First-principles data

[binary-encounter-Bethe (BEB) theory on G0W0 levels//ωB97X-D3(BJ)] gaseous SnHI3, name: hydridotriiodotin (remark: not checked against measurements): total electron-impact ionization cross section at 10 eV = 0.0416 Å², total electron-impact ionization cross section at 12 eV = 2.27 Å², total electron-impact ionization cross section at 15 eV = 6.57 Å², total electron-impact ionization cross section at 20 eV = 12.0 Å², total electron-impact ionization cross section at 30 eV = 18.0 Å², total electron-impact ionization cross section at 50 eV = 20.9 Å²
[binary-encounter-Bethe (BEB) theory on G0W0 levels//ωB97X-D3(BJ)] gaseous ZnH(OiPr), name: hydrido(isopropoxo)zinc (remark: not checked against measurements): total electron-impact ionization cross section at 10 eV = 0.0230 Å², total electron-impact ionization cross section at 12 eV = 0.383 Å², total electron-impact ionization cross section at 15 eV = 1.64 Å², total electron-impact ionization cross section at 20 eV = 4.48 Å², total electron-impact ionization cross section at 30 eV = 8.74 Å², total electron-impact ionization cross section at 50 eV = 12.5 Å²
[binary-encounter-Bethe (BEB) theory on G0W0 levels//ωB97X-D3(BJ)] gaseous BMe2(OPh), name: dimethyl(phenoxy)borane (remark: not checked against measurements): total electron-impact ionization cross section at 10 eV = 0.273 Å², total electron-impact ionization cross section at 12 eV = 1.04 Å², total electron-impact ionization cross section at 15 eV = 3.23 Å², total electron-impact ionization cross section at 20 eV = 8.36 Å², total electron-impact ionization cross section at 30 eV = 16.0 Å², total electron-impact ionization cross section at 50 eV = 22.2 Å²
[binary-encounter-Bethe (BEB) theory on G0W0 levels//ωB97X-D3(BJ)] gaseous FeH2(CO), name: carbonyldihydridoiron (remark: not checked against measurements; a ground state's spin is unsure): total electron-impact ionization cross section at 10 eV = 0.0978 Å², total electron-impact ionization cross section at 12 eV = 0.578 Å², total electron-impact ionization cross section at 15 eV = 1.45 Å², total electron-impact ionization cross section at 20 eV = 2.83 Å², total electron-impact ionization cross section at 30 eV = 5.03 Å², total electron-impact ionization cross section at 50 eV = 6.92 Å²
[binary-encounter-Bethe (BEB) theory on G0W0 levels//ωB97X-D3(BJ)] gaseous MnS, name: manganese monosulfide (remark: not checked against measurements): total electron-impact ionization cross section at 10 eV = 0.860 Å², total electron-impact ionization cross section at 12 eV = 2.04 Å², total electron-impact ionization cross section at 15 eV = 3.65 Å², total electron-impact ionization cross section at 20 eV = 5.63 Å², total electron-impact ionization cross section at 30 eV = 7.93 Å², total electron-impact ionization cross section at 50 eV = 9.25 Å²